Q: What does DFT-PBEsol give for ordered AlAs<sub>0.5</sub>Sb<sub>0.5</sub> (space group P3m1)?
A: The polycrystalline shear modulus in the Voigt-Reuss-Hill approximation is 31.92 GPa, the VRH Young's modulus is 81.48 GPa, the C<sub>11</sub> is 107.0 GPa, the C<sub>12</sub> is 41.23 GPa and the C<sub>13</sub> is 30.98 GPa.